Computed values

Compound & System & Functional & Remark & Result \\
\hline
isolated system of one neutral krypton atom and one neutral rubidium atom & ΔE = E_pair − ΣE_atom, lowest electronic state identified & scalar-relativistic PBE0 & not checked against measurements & potential energy of interaction with the atoms 0.3 Å apart 8494.6 eV; potential energy of interaction with the atoms 0.35 Å apart 5748.7 eV; potential energy of interaction with the atoms 0.4 Å apart 3980.4 eV; potential energy of interaction with the atoms 0.45 Å apart 2866.3 eV; potential energy of interaction with the atoms 0.5 Å apart 2143.1 eV; potential energy of interaction with the atoms 0.6 Å apart 1163.9 eV \\
isolated system of one neutral gallium atom and one neutral antimony atom & ΔE = E_pair − ΣE_atom, lowest electronic state identified & scalar-relativistic Hartree-Fock & not checked against measurements & potential energy of interaction with the atoms 0.7 Å apart 757.0 eV; potential energy of interaction with the atoms 0.8 Å apart 467.1 eV; potential energy of interaction with the atoms 0.9 Å apart 285.8 eV; potential energy of interaction with the atoms 1 Å apart 175.4 eV; potential energy of interaction with the atoms 1.1 Å apart 109.6 eV; potential energy of interaction with the atoms 1.2 Å apart 70.21 eV \\
isolated system of one neutral arsenic atom and one neutral tungsten atom & ΔE = E_pair − ΣE_atom, lowest electronic state identified & scalar-relativistic r2SCAN & not checked against measurements; lacks spin-orbit coupling, which matters here & potential energy of interaction with the atoms 1.6 Å apart 9.621 eV; potential energy of interaction with the atoms 1.8 Å apart 0.739 eV; potential energy of interaction with the atoms 2 Å apart -2.620 eV; potential energy of interaction with the atoms 2.2 Å apart -3.437 eV \\
an isolated pair of neutral Ru and Sn atoms & lowest electronic state found, relative to the separate atoms & scalar-relativistic Hartree-Fock & not checked against measurements & potential energy of interaction with the atoms 0.35 Å apart 8579.2 eV; potential energy of interaction with the atoms 0.4 Å apart 5899.4 eV; potential energy of interaction with the atoms 0.45 Å apart 4243.9 eV; potential energy of interaction with the atoms 0.5 Å apart 3152.4 eV; potential energy of interaction with the atoms 0.6 Å apart 1809.5 eV; potential energy of interaction with the atoms 0.7 Å apart 1037.8 eV \\
an isolated pair of neutral As and Ru atoms & lowest electronic state found, relative to the separate atoms & scalar-relativistic CCSD(T) & not checked against measurements & potential energy of interaction with the atoms 0.45 Å apart 3062.5 eV; potential energy of interaction with the atoms 0.5 Å apart 2196.5 eV; potential energy of interaction with the atoms 0.6 Å apart 1160.1 eV; potential energy of interaction with the atoms 0.7 Å apart 666.9 eV; potential energy of interaction with the atoms 0.8 Å apart 408.4 eV; potential energy of interaction with the atoms 0.9 Å apart 257.2 eV \\
isolated system of one neutral cadmium atom and one neutral tin atom & ΔE = E_pair − ΣE_atom, lowest electronic state identified & scalar-relativistic ωB97M-V & not checked against measurements & potential energy of interaction with the atoms 0.35 Å apart 9056.4 eV; potential energy of interaction with the atoms 0.4 Å apart 6272.8 eV; potential energy of interaction with the atoms 0.45 Å apart 4550.8 eV; potential energy of interaction with the atoms 0.5 Å apart 3393.8 eV; potential energy of interaction with the atoms 0.6 Å apart 1933.2 eV; potential energy of interaction with the atoms 0.7 Å apart 1115.1 eV \\
isolated system of one neutral lithium atom and one neutral platinum atom & ΔE = E_pair − ΣE_atom, lowest electronic state identified & scalar-relativistic ωB97M-V & not checked against measurements; lacks spin-orbit coupling, which matters here & potential energy of interaction with the atoms 1.3 Å apart 5.639 eV; potential energy of interaction with the atoms 1.4 Å apart 3.032 eV; potential energy of interaction with the atoms 1.5 Å apart 1.307 eV; potential energy of interaction with the atoms 1.6 Å apart 0.111 eV; potential energy of interaction with the atoms 1.8 Å apart -1.608 eV \\
isolated system of one neutral boron atom and one neutral magnesium atom & ΔE = E_pair − ΣE_atom, lowest electronic state identified & scalar-relativistic MP2 & not checked against measurements & potential energy of interaction with the atoms 0.07 Å apart 7905.1 eV; potential energy of interaction with the atoms 0.1 Å apart 4724.0 eV; potential energy of interaction with the atoms 0.125 Å apart 3321.8 eV; potential energy of interaction with the atoms 0.15 Å apart 2445.0 eV; potential energy of interaction with the atoms 0.2 Å apart 1467.7 eV; potential energy of interaction with the atoms 0.25 Å apart 980.9 eV \\
an isolated pair of neutral Mg and Tl atoms & lowest electronic state found, relative to the separate atoms & scalar-relativistic LDA & not checked against measurements; lacks spin-orbit coupling, which matters here & potential energy of interaction with the atoms 1.5 Å apart 16.52 eV; potential energy of interaction with the atoms 1.6 Å apart 11.46 eV; potential energy of interaction with the atoms 1.8 Å apart 5.320 eV; potential energy of interaction with the atoms 2 Å apart 2.188 eV; potential energy of interaction with the atoms 2.2 Å apart 0.583 eV; potential energy of interaction with the atoms 2.4 Å apart -0.215 eV \\
an isolated pair of neutral Fe and W atoms & lowest electronic state found, relative to the separate atoms & scalar-relativistic CCSD(T) & not checked against measurements & potential energy of interaction with the atoms 0.9 Å apart 213.8 eV \\
isolated system of one neutral iron atom and one neutral tellurium atom & ΔE = E_pair − ΣE_atom, lowest electronic state identified & scalar-relativistic r2SCAN & not checked against measurements & potential energy of interaction with the atoms 2.2 Å apart -2.737 eV \\
isolated system of one neutral antimony atom and one neutral mercury atom & ΔE = E_pair − ΣE_atom, lowest electronic state identified & scalar-relativistic PBE0 & not checked against measurements & potential energy of interaction with the atoms 0.9 Å apart 542.3 eV; potential energy of interaction with the atoms 1 Å apart 346.5 eV; potential energy of interaction with the atoms 1.1 Å apart 223.3 eV; potential energy of interaction with the atoms 1.2 Å apart 145.0 eV; potential energy of interaction with the atoms 1.3 Å apart 94.07 eV; potential energy of interaction with the atoms 1.4 Å apart 61.25 eV \\
an isolated pair of neutral Ru and La atoms & lowest electronic state found, relative to the separate atoms & scalar-relativistic Hartree-Fock & not checked against measurements & potential energy of interaction with the atoms 0.35 Å apart 9127.9 eV; potential energy of interaction with the atoms 0.4 Å apart 6317.6 eV; potential energy of interaction with the atoms 0.45 Å apart 4559.9 eV; potential energy of interaction with the atoms 0.5 Å apart 3373.0 eV; potential energy of interaction with the atoms 0.6 Å apart 1901.0 eV; potential energy of interaction with the atoms 0.7 Å apart 1098.7 eV \\
isolated system of one neutral aluminum atom and one neutral zinc atom & ΔE = E_pair − ΣE_atom, lowest electronic state identified & scalar-relativistic Hartree-Fock & not checked against measurements & potential energy of interaction with the atoms 1.1 Å apart 39.53 eV; potential energy of interaction with the atoms 1.2 Å apart 26.92 eV; potential energy of interaction with the atoms 1.3 Å apart 18.86 eV; potential energy of interaction with the atoms 1.4 Å apart 13.46 eV; potential energy of interaction with the atoms 1.5 Å apart 9.703 eV; potential energy of interaction with the atoms 1.6 Å apart 7.041 eV \\
an isolated pair of neutral Ar and Te atoms & lowest electronic state found, relative to the separate atoms & scalar-relativistic PBE0 & not checked against measurements & potential energy of interaction with the atoms 3.25 Å apart 0.092 eV; potential energy of interaction with the atoms 3.5 Å apart 0.032 eV \\
isolated system of one neutral bromine atom and one neutral molybdenum atom & ΔE = E_pair − ΣE_atom, lowest electronic state identified & scalar-relativistic Hartree-Fock & not checked against measurements & potential energy of interaction with the atoms 1.3 Å apart 55.23 eV; potential energy of interaction with the atoms 1.4 Å apart 36.68 eV; potential energy of interaction with the atoms 1.5 Å apart 24.21 eV; potential energy of interaction with the atoms 1.6 Å apart 15.63 eV; potential energy of interaction with the atoms 1.8 Å apart 5.568 eV; potential energy of interaction with the atoms 2 Å apart 0.806 eV \\
Ba–Ba pair (neutral atoms, isolated) & ΔE = E_pair − ΣE_atom, lowest electronic state identified & scalar-relativistic LDA & not checked against measurements & potential energy of interaction with the atoms 0.35 Å apart 10883.9 eV; potential energy of interaction with the atoms 0.4 Å apart 7503.9 eV; potential energy of interaction with the atoms 0.45 Å apart 5357.8 eV; potential energy of interaction with the atoms 0.5 Å apart 3820.6 eV; potential energy of interaction with the atoms 0.6 Å apart 2083.9 eV; potential energy of interaction with the atoms 0.7 Å apart 1267.4 eV \\
isolated system of one neutral strontium atom and one neutral indium atom & ΔE = E_pair − ΣE_atom, lowest electronic state identified & scalar-relativistic r2SCAN & not checked against measurements & potential energy of interaction with the atoms 2.2 Å apart 2.680 eV; potential energy of interaction with the atoms 2.4 Å apart 0.932 eV; potential energy of interaction with the atoms 2.6 Å apart 0.024 eV; potential energy of interaction with the atoms 2.8 Å apart -0.384 eV \\
isolated system of one neutral osmium atom and one neutral bismuth atom & ΔE = E_pair − ΣE_atom, lowest electronic state identified & scalar-relativistic MP2 & not checked against measurements; lacks spin-orbit coupling, which matters here; less sure, as one determinant describes the pair poorly & potential energy of interaction with the atoms 1.6 Å apart 27.02 eV \\
an isolated pair of neutral Ne and W atoms & lowest electronic state found, relative to the separate atoms & scalar-relativistic PBE0 & not checked against measurements & potential energy of interaction with the atoms 0.25 Å apart 7069.8 eV; potential energy of interaction with the atoms 0.3 Å apart 4541.2 eV; potential energy of interaction with the atoms 0.35 Å apart 3012.5 eV; potential energy of interaction with the atoms 0.4 Å apart 2079.8 eV; potential energy of interaction with the atoms 0.45 Å apart 1482.5 eV; potential energy of interaction with the atoms 0.5 Å apart 1078.0 eV \\
an isolated pair of neutral Be and Pb atoms & lowest electronic state found, relative to the separate atoms & scalar-relativistic CCSD(T) & not checked against measurements & potential energy of interaction with the atoms 0.3 Å apart 2165.1 eV; potential energy of interaction with the atoms 0.35 Å apart 1484.2 eV; potential energy of interaction with the atoms 0.4 Å apart 1046.3 eV; potential energy of interaction with the atoms 0.45 Å apart 759.9 eV; potential energy of interaction with the atoms 0.5 Å apart 567.6 eV; potential energy of interaction with the atoms 0.6 Å apart 337.8 eV \\
an isolated pair of neutral Ca and Ge atoms & lowest electronic state found, relative to the separate atoms & scalar-relativistic r2SCAN & not checked against measurements & potential energy of interaction with the atoms 1.8 Å apart 3.695 eV; potential energy of interaction with the atoms 2 Å apart 1.191 eV; potential energy of interaction with the atoms 2.2 Å apart -0.318 eV; potential energy of interaction with the atoms 2.4 Å apart -1.377 eV \\
isolated system of one neutral helium atom and one neutral tungsten atom & ΔE = E_pair − ΣE_atom, lowest electronic state identified & scalar-relativistic ωB97M-V & not checked against measurements; lacks spin-orbit coupling, which matters here & potential energy of interaction with the atoms 1.2 Å apart 8.190 eV; potential energy of interaction with the atoms 1.3 Å apart 5.126 eV; potential energy of interaction with the atoms 1.4 Å apart 3.252 eV; potential energy of interaction with the atoms 1.5 Å apart 2.131 eV; potential energy of interaction with the atoms 1.6 Å apart 1.476 eV; potential energy of interaction with the atoms 1.8 Å apart 0.881 eV \\
isolated system of one neutral ruthenium atom and one neutral cesium atom & ΔE = E_pair − ΣE_atom, lowest electronic state identified & scalar-relativistic r2SCAN & not checked against measurements & potential energy of interaction with the atoms 2.4 Å apart -0.764 eV \\
isolated system of one neutral thallium atom and one neutral lead atom & ΔE = E_pair − ΣE_atom, lowest electronic state identified & scalar-relativistic CCSD(T) & not checked against measurements; lacks spin-orbit coupling, which matters here & potential energy of interaction with the atoms 2 Å apart 5.055 eV; potential energy of interaction with the atoms 2.2 Å apart 1.405 eV; potential energy of interaction with the atoms 2.4 Å apart -0.544 eV; potential energy of interaction with the atoms 2.6 Å apart -1.406 eV \\
isolated system of one neutral krypton atom and one neutral bismuth atom & ΔE = E_pair − ΣE_atom, lowest electronic state identified & scalar-relativistic CCSD(T) & not checked against measurements & potential energy of interaction with the atoms 1 Å apart 282.1 eV \\
isolated system of one neutral vanadium atom and one neutral germanium atom & ΔE = E_pair − ΣE_atom, lowest electronic state identified & scalar-relativistic MP2 & not checked against measurements; less sure, as one determinant describes the pair poorly & potential energy of interaction with the atoms 1.2 Å apart 39.50 eV; potential energy of interaction with the atoms 1.3 Å apart 24.48 eV; potential energy of interaction with the atoms 2.2 Å apart -0.696 eV \\
an isolated pair of neutral Ca and Bi atoms & lowest electronic state found, relative to the separate atoms & scalar-relativistic MP2 & not checked against measurements; lacks spin-orbit coupling, which matters here & potential energy of interaction with the atoms 1.1 Å apart 139.4 eV; potential energy of interaction with the atoms 1.2 Å apart 96.49 eV; potential energy of interaction with the atoms 1.3 Å apart 67.14 eV; potential energy of interaction with the atoms 1.4 Å apart 46.41 eV; potential energy of interaction with the atoms 1.5 Å apart 32.16 eV; potential energy of interaction with the atoms 1.6 Å apart 22.38 eV \\
isolated system of one neutral copper atom and one neutral lead atom & ΔE = E_pair − ΣE_atom, lowest electronic state identified & scalar-relativistic PBE0 & not checked against measurements & potential energy of interaction with the atoms 0.35 Å apart 8320.3 eV; potential energy of interaction with the atoms 0.4 Å apart 5707.7 eV; potential energy of interaction with the atoms 0.45 Å apart 4040.4 eV; potential energy of interaction with the atoms 0.5 Å apart 2904.5 eV; potential energy of interaction with the atoms 0.6 Å apart 1532.0 eV; potential energy of interaction with the atoms 0.7 Å apart 856.1 eV \\
isolated system of one neutral sodium atom and one neutral tungsten atom & ΔE = E_pair − ΣE_atom, lowest electronic state identified & scalar-relativistic CCSD(T) & not checked against measurements & potential energy of interaction with the atoms 0.7 Å apart 367.1 eV; potential energy of interaction with the atoms 0.8 Å apart 223.3 eV \\
an isolated pair of neutral Fe and Cs atoms & lowest electronic state found, relative to the separate atoms & scalar-relativistic r2SCAN & not checked against measurements & potential energy of interaction with the atoms 2.2 Å apart 0.493 eV; potential energy of interaction with the atoms 2.4 Å apart -0.216 eV; potential energy of interaction with the atoms 2.6 Å apart -0.618 eV \\
isolated system of one neutral krypton atom and one neutral tellurium atom & ΔE = E_pair − ΣE_atom, lowest electronic state identified & scalar-relativistic MP2 & not checked against measurements & potential energy of interaction with the atoms 2.6 Å apart 1.204 eV; potential energy of interaction with the atoms 2.8 Å apart 0.704 eV; potential energy of interaction with the atoms 3 Å apart 0.354 eV; potential energy of interaction with the atoms 3.25 Å apart 0.134 eV; potential energy of interaction with the atoms 3.5 Å apart 0.037 eV; potential energy of interaction with the atoms 3.75 Å apart -0.004 eV \\